Simulation summary

PBEsol gives NbMoB4 (space group Immm) a mean bond length at the Mo site for 12-fold coordination of 2.408 Å.